| formula | symmetry | case | functional | N(E) within ~0.4 eV of E_F [states/eV per atom] |
|---|---|---|---|---|
| orthorhombic InSb (indium monoantimonide) | Pmmn | - | GGA-PBE | 0.440 |
| rhombohedral Pb₃Si₄C₃Ge₄ | R3m | lattice fixed to that of Sn₃Si₄C₃Ge₄ | r²SCAN | 0.262 |
| monoclinic V₆CN₅ | P2/m | - | SCAN | 0.753 |
| Hf3VSi8 | C222 | - | r²SCAN | 0.256 |